{"compound": "AuCu3-type ScPd₃", "method": "TASK", "remark": "not checked against measurements", "resistivity–mean free path product, constant-λ approximation [×10⁻¹⁶ Ω m²]": 13.3}